formula & space group & method & remark & result \\
\hline
orthorhombic La$_5$YGa$_6$ & No. 65 & r2SCAN & - & reflectivity (450 nm) 64 %; reflectivity (550 nm) 64 %; reflectivity (633 nm) 61 %; reflectivity (650 nm) 62 % \\
monoclinic K$_2$CoCl$_4$F$_2$ & No. 12 & r2SCAN+U & - & V$_{zz}$(K) -0.84 ×10²¹ V/m²; electric field gradient asymmetry η at the potassium nucleus 0.90; absolute value of the nuclear quadrupole coupling constant of potassium 1.23 MHz; highest ν$_{NQR}$(K) 0.692 MHz; V$_{zz}$(Co) -14.4 ×10²¹ V/m²; electric field gradient asymmetry η at the cobalt nucleus 0.32 \\
VNiRh2 & R-3m & r2SCAN & - & shortest Ni–Rh bond length 2.55 angstrom; shortest V–Rh bond length 2.55 angstrom \\
tetragonal Li$_2$TiGeO$_5$ & No. 129 & r2SCAN & - & absolute value of the nuclear quadrupole coupling constant of titanium 9.19 MHz; highest ν$_{NQR}$(Ti) 1.97 MHz; V$_{zz}$(Ge) 0.48 ×10²¹ V/m²; electric field gradient asymmetry η at the germanium nucleus 0.00; absolute value of the nuclear quadrupole coupling constant of germanium 2.29 MHz; highest ν$_{NQR}$(Ge) 0.381 MHz \\
orthorhombic KSrF$_3$ & No. 62 & HSE06 & - & computed VBM–CBM gap 8.47 eV \\
hexagonal V$_4$AuGaN$_2$ & No. 187 & r2SCAN & - & unscreened Drude plasma energy 3.27 eV; minimum unscreened plasma energy over polarizations 1.94 eV; lowest plasmon excitation energy 13.92 eV; solar absorptance α$_s$ (opaque) 41 %; VLT (10 nm film) 19 %; hyperbolic spectral bandwidth Δ(ħω) 0.00 eV \\
cubic Ca$_3$CdN & No. 221 & r2SCAN & - & V$_{zz}$(Ca) -8.60 ×10²¹ V/m²; electric field gradient asymmetry η at the calcium nucleus 0.00; absolute value of the nuclear quadrupole coupling constant of calcium 8.49 MHz; highest ν$_{NQR}$(Ca) 1.82 MHz; V$_{zz}$(Cd) 0.00 ×10²¹ V/m²; V$_{zz}$(N) 0.00 ×10²¹ V/m² \\
monoclinic AgGa(SeO$_4$)$_2$ & No. 12 & r2SCAN & - & distance to the convex hull 0.0 meV/atom; E$_{coh}$ 3.69 eV per atom; density 4.82 g cm⁻³ \\
orthorhombic CsBeMnS$_3$ & No. 63 & HSE06 & - & computed direct band gap 1.19 eV \\
orthorhombic C$_3$H$_6$Cl$_4$N$_3$O$_2$P$_3$ & No. 36 & r2SCAN+rVV10 & - & computed VBM–CBM gap 4.70 eV \\
orthorhombic CsCuPuTe$_3$ & No. 63 & HSE06 & HSE06 closes the semilocal gap, though in our runs on magnetic salts it nearly always widened so narrow a gap, so its electrons may have settled in another state & computed VBM–CBM gap 0.00 eV \\
Cs2La2CeO6 & C2/m & r2SCAN shifted to the HSE06 gap & - & index of refraction at 589 nm for light polarized perpendicular to the ab-plane 1.78; RI at 589 nm (along a) 1.91; index of refraction along b at a wavelength of 589 nm 1.91 \\